Computed values

Formula & System & Method & Remark & Result \\
\hline
low-density a-InGaZnO4 (ρ = 5.24 g/cm³) & H atom (nearest O at 0.967 and 2.61 Å; its O has Zn at 1.95 Å (which has 3 O), Zn at 2.07 Å (4 O), In at 2.58 Å (5 O)) at an O vacancy holding two H (charge +1; as one H on metal and a hydroxyl; the missing O was bonded to 1 In, 1 Ga and 1 Zn; nearest metals Ga at 1.7 Å, Zn at 2.0 Å, Zn at 2.9 Å, In at 3.0 Å and In at 3.6 Å) & DFT-r2SCAN & a learned potential made the glass & N_s↑ − N_s↓ in the atom's PAW sphere 0.000 electrons \\
gallium zinc oxide (amorphous, 1 Ga per 5 Zn) & O atom (neighbours Zn at 1.85 Å (which has 3 O), Zn at 1.89 Å (4 O), Zn at 1.89 Å (4 O); 3.14 Å from the defect) at interstitial H (charge 0; as H on metal; nearest metals Zn at 1.7 Å, Zn at 1.8 Å, Zn at 3.1 Å, Zn at 3.3 Å and Ga at 3.3 Å) & LAK on r2SCAN geometries & a learned potential made the glass; the structure isn't a minimum in HSE06; this form is never the stable one in HSE06 & N_s↑ − N_s↓ in the atom's PAW sphere 0.002 electrons; spin-up minus spin-down p occupancy of the atom's PAW sphere 0.070 electrons \\
amorphous indium gallium zinc oxide with an atomic ratio of In:Ga:Zn = 3:2:1 & In atom (neighbours O at 2.01, 2.13, 2.19 and 2.22 Å; nearest metal Ga at 2.86 Å; 1.91 Å from the defect) with the most spin in its sphere at an O vacancy (charge +1; the missing O was bonded to 3 In and 1 Ga; nearest metals In at 1.9 Å, In at 2.3 Å, In at 2.5 Å, Ga at 2.8 Å and In at 3.8 Å) & LAK on r2SCAN geometries & a learned potential made the glass; it may ionize in a larger cell; this form is never the stable one in HSE06 & N_s↑ − N_s↓ in the atom's PAW sphere 0.078 electrons; spin-up minus spin-down p occupancy of the atom's PAW sphere 0.059 electrons; net spin of d character in the atom's projector augmented-wave sphere 0.006 electrons \\
indium gallium oxide (amorphous, 1 In per 5 Ga) & O atom (neighbours Ga at 1.88 Å (which has 4 O), Ga at 1.98 Å (5 O), Ga at 2.10 Å (5 O), Ga at 2.23 Å (6 O); H at 2.25 Å; 2.25 Å from the defect) at interstitial H (charge 0; as H on metal; nearest metals Ga at 2.1 Å, Ga at 2.2 Å, Ga at 2.9 Å, Ga at 2.9 Å and In at 3.1 Å) & LAK on r2SCAN geometries & a learned potential made the glass; the structure isn't a minimum in HSE06; this form is never the stable one in HSE06 & N_s↑ − N_s↓ in the atom's PAW sphere 0.004 electrons; spin-up minus spin-down p occupancy of the atom's PAW sphere 0.072 electrons \\
amorphous Ga2O3 & O atom (neighbours Ga at 1.82 Å (which has 4 O), Ga at 1.82 Å (4 O); H at 1.94 Å; 1.94 Å from the defect) with the most spin in its sphere at interstitial H (charge 0; as H on metal; nearest metals Ga at 1.8 Å, Ga at 2.5 Å, Ga at 2.5 Å, Ga at 2.8 Å and Ga at 3.0 Å) & DFT-r2SCAN & a learned potential made the glass; this form is never the stable one in HSE06 & N_s↑ − N_s↓ in the atom's PAW sphere 0.009 electrons; spin-up minus spin-down p occupancy of the atom's PAW sphere 0.302 electrons \\
amorphous indium gallium zinc oxide with an atomic ratio of In:Ga:Zn = 1:1:2 & In atom (neighbours O at 2.06, 2.07, 2.10, 2.15 and 2.16 Å; nearest metal Zn at 3.00 Å; 4.77 Å from the defect) at an O vacancy (charge +1; the missing O was bonded to 1 In and 2 Ga; nearest metals Ga at 1.8 Å, In at 2.3 Å, Ga at 3.0 Å, Zn at 3.1 Å and Ga at 3.4 Å) & LAK on r2SCAN geometries & a learned potential made the glass; it may ionize in a larger cell; this form is never the stable one in HSE06 & N_s↑ − N_s↓ in the atom's PAW sphere 0.011 electrons; spin-up minus spin-down p occupancy of the atom's PAW sphere 0.006 electrons; net spin of d character in the atom's projector augmented-wave sphere 0.002 electrons \\
gallium zinc oxide (amorphous, 5 Ga per 1 Zn) & O atom (neighbours Ga at 1.82 Å (which has 4 O), Ga at 1.87 Å (4 O), Ga at 2.00 Å (4 O); 2.22 Å from the defect) at an O vacancy (charge +1; the missing O was bonded to 2 Ga and 1 Zn; nearest metals Ga at 1.8 Å, Ga at 2.1 Å, Zn at 2.4 Å, Ga at 2.8 Å and Ga at 3.2 Å) & DFT-r2SCAN & a learned potential made the glass; this form is never the stable one in HSE06 & N_s↑ − N_s↓ in the atom's PAW sphere 0.011 electrons; spin-up minus spin-down p occupancy of the atom's PAW sphere 0.055 electrons \\
amorphous In-Ga-Zn oxide (In:Ga:Zn = 1:3:6) & Zn atom (neighbours O at 1.87 and 1.90 Å; nearest metal Zn at 2.90 Å; 1.74 Å from the defect) with the most spin in its sphere at an O vacancy (charge +1; the missing O was bonded to 1 Ga and 3 Zn; nearest metals Zn at 1.7 Å, Zn at 2.0 Å, Zn at 2.6 Å, Ga at 2.7 Å and Ga at 3.4 Å) & DFT-r2SCAN & a learned potential made the glass; this form is never the stable one in HSE06 & N_s↑ − N_s↓ in the atom's PAW sphere 0.108 electrons; spin-up minus spin-down p occupancy of the atom's PAW sphere 0.072 electrons; net spin of d character in the atom's projector augmented-wave sphere -0.002 electrons \\